DFT results

ωB97M-V//ωB97X-D3(BJ) predicts that gaseous AlMe(hfac) (name: (hexafluoroacetylacetonato)(methyl)aluminium) (remark: a ground state's spin is unsure) has a C 2p share of the extra electron's orbital in the relaxed anion of 72 %, a O 2p share of the extra electron's orbital in the relaxed anion of 16 %, a F 2p share of the extra electron's orbital in the relaxed anion of 6 %, a share of the extra electron's orbital in the relaxed anion that lies outside the free atoms' occupied shells of 4 % and a root-mean-square radius of the extra electron's orbital in the relaxed anion of 2.0 Å. ωB97M-V//ωB97X-D3(BJ) predicts that gaseous CHBr (name: bromomethylene) has a C 2p share of the extra electron's orbital in the relaxed anion of 86 %, a Br 4p share of the extra electron's orbital in the relaxed anion of 12 % and a root-mean-square radius of the extra electron's orbital in the relaxed anion of 1.5 Å. ωB97M-V//ωB97X-D3(BJ) gives gaseous Ir(acac)(C4H6) (name: (acetylacetonato)(butadiene)iridium) a C 2p share of the extra electron's orbital in the relaxed anion of 62 %, a O 2p share of the extra electron's orbital in the relaxed anion of 23 %, a H 1s share of the extra electron's orbital in the relaxed anion of 9 %, a share of the extra electron's orbital in the relaxed anion that lies outside the free atoms' occupied shells of 5 % and a root-mean-square radius of the extra electron's orbital in the relaxed anion of 2.1 Å. ωB97M-V//ωB97X-D3(BJ) gives gaseous Ru(CO)4(PMe3) (name: tetracarbonyl(trimethylphosphine)ruthenium) (remark: the ion is at best metastable) a C 2p share of the extra electron's orbital in the relaxed anion of 47 %, a O 2p share of the extra electron's orbital in the relaxed anion of 23 %, a Ru 4d share of the extra electron's orbital in the relaxed anion of 14 %, a C 2s share of the extra electron's orbital in the relaxed anion of 10 %, a share of the extra electron's orbital in the relaxed anion that lies outside the free atoms' occupied shells of 6 % and a root-mean-square radius of the extra electron's orbital in the relaxed anion of 1.9 Å. ωB97M-V//ωB97X-D3(BJ) predicts that gaseous W(CO)4(N2) (name: tetracarbonyl(dinitrogen)tungsten) has a C 2p share of the extra electron's orbital in the relaxed anion of 34 %, a W 5d share of the extra electron's orbital in the relaxed anion of 21 %, a O 2p share of the extra electron's orbital in the relaxed anion of 13 %, a N 2p share of the extra electron's orbital in the relaxed anion of 13 %, a W 6s share of the extra electron's orbital in the relaxed anion of 5 % and a share of the extra electron's orbital in the relaxed anion that lies outside the free atoms' occupied shells of 9 %. ωB97M-V//ωB97X-D3(BJ) gives gaseous AlMe(acac) (name: (acetylacetonato)(methyl)aluminium) (remark: a ground state's spin is unsure) a C 2p share of the extra electron's orbital in the relaxed anion of 65 %, a O 2p share of the extra electron's orbital in the relaxed anion of 21 %, a H 1s share of the extra electron's orbital in the relaxed anion of 9 %, a share of the extra electron's orbital in the relaxed anion that lies outside the free atoms' occupied shells of 5 % and a root-mean-square radius of the extra electron's orbital in the relaxed anion of 2.0 Å.